Relaxed structures from a DFT study of Pd on Ti's site in SrTiO3 (I4/mcm)

They can include metastable forms, forms that only their symmetry keeps from distorting, and reference structures, such as a clean host or a free molecule. Many lattices were held, and may come from another functional. Learned potentials proposed many of the starting structures, and made any amorphous part.

A supercell with the defect (78 O, 1 Pd, 26 Sr and 25 Ti atoms), relaxed in r2SCAN:
130
Lattice="11.0356 -5.5178 0 8.2767 8.2767 3.913 -2.7588 2.759 11.7386" pbc="T T T"
Sr 11.051 -2.769 1.953
O 8.277 -2.702 1.983
O 5.509 -0.069 1.975
O 11.02 -0.066 1.977
Sr 2.763 -0.008 1.955
Sr 8.292 0.001 1.957
O 2.774 2.82 1.979
Sr 5.534 2.753 1.958
O 9.582 -4.211 3.906
Ti 8.295 -2.761 3.902
Ti 5.536 -0.002 3.911
Ti 11.051 0.001 3.912
O 4.065 1.309 3.894
O 9.579 1.299 3.896
O 15.091 1.304 3.893
O 6.824 1.442 3.885
O 1.312 1.451 3.891
O 12.337 1.45 3.883
Ti 2.762 2.746 3.909
Ti 8.294 2.759 3.907
Ti 13.819 2.752 3.909
Ti 5.519 5.496 3.912
Ti 11.06 5.507 3.922
O 9.593 6.795 3.888
O 6.798 6.957 3.875
Pd 8.278 8.273 3.927
O 4.201 -1.452 3.981
O 9.722 -1.457 3.987
O 6.961 -1.317 3.976
O 12.486 -1.312 3.964
O 4.215 4.074 3.989
O 9.726 4.057 3.978
O 15.233 4.068 3.982
O 6.962 4.198 3.972
O 12.471 4.21 3.966
O 8.26 -2.822 5.902
Sr 11.051 -2.758 5.876
Sr 2.778 -0.002 5.876
Sr 8.294 0 5.867
Sr 13.805 -0.002 5.873
O 5.517 0.056 5.887
O 11.044 0.056 5.886
O 2.75 2.705 5.89
O 8.266 2.696 5.889
O 13.784 2.702 5.886
Sr 5.533 2.75 5.872
Sr 11.053 2.751 5.873
Sr 16.573 2.756 5.868
Sr 8.29 5.519 5.866
Sr 13.808 5.516 5.873
O 5.517 5.573 5.892
O 11.047 5.564 5.891
O 8.266 8.208 5.908
Ti 8.292 -2.755 7.815
O 6.821 -1.453 7.805
O 9.585 -1.313 7.787
Ti 5.533 -0.002 7.824
Ti 11.051 -0.003 7.827
Ti 2.773 2.758 7.823
Ti 8.293 2.758 7.822
Ti 13.808 2.759 7.824
O 1.303 4.062 7.815
O 6.822 4.065 7.809
O 12.344 4.063 7.812
O 4.062 4.204 7.808
O 9.581 4.205 7.8
O 15.103 4.203 7.806
Ti 5.531 5.516 7.822
Ti 11.051 5.518 7.828
O 1.441 1.306 7.886
O 6.96 1.307 7.894
O 12.482 1.306 7.883
O 4.199 1.443 7.875
O 9.721 1.444 7.882
O 15.241 1.445 7.879
O 6.962 6.825 7.898
O 9.724 6.959 7.887
Ti 8.287 8.268 7.853
O 8.289 -2.701 9.775
O 5.497 -0.057 9.798
O 11.027 -0.058 9.796
Sr 2.773 0.002 9.78
Sr 8.291 -0.013 9.79
Sr -0.005 2.758 9.797
O 2.764 2.805 9.805
Sr 5.531 2.761 9.78
O 8.28 2.814 9.804
Sr 11.051 2.757 9.78
O 13.791 2.806 9.802
O 11.03 5.446 9.803
Sr 2.772 5.518 9.78
O 5.505 5.455 9.804
Sr 8.292 5.51 9.788
Sr 13.809 5.514 9.781
Sr 5.528 8.275 9.786
O 8.287 8.329 9.784
Ti 5.518 0.014 11.731
Ti 11.051 0.011 11.737
O 4.077 1.297 11.723
O 9.583 1.308 11.725
O 1.318 1.438 11.714
O 12.33 1.434 11.704
O 6.819 1.455 11.714
Ti 2.763 2.768 11.736
Ti 8.288 2.757 11.737
Ti 13.815 2.762 11.74
Ti 5.532 5.517 11.734
Ti 11.049 5.516 11.736
O 4.057 6.818 11.722
O 9.583 6.822 11.709
O 6.821 6.968 11.708
O 12.343 6.959 11.711
O 9.755 -1.451 11.809
O 6.962 -1.286 11.791
O 4.21 4.059 11.808
O 9.72 4.067 11.81
O 15.232 4.059 11.8
O 1.457 4.203 11.793
O 6.967 4.211 11.796
O 12.477 4.196 11.801
Ti 8.289 8.277 11.757
O 6.964 9.715 11.778
O 13.773 2.681 13.712
Sr 11.045 2.756 13.692
Sr 8.294 5.513 13.694
Sr 13.817 5.52 13.699
O 5.52 5.576 13.716
O 11.037 5.58 13.715
O 8.275 8.206 13.704
Sr 5.528 8.286 13.705
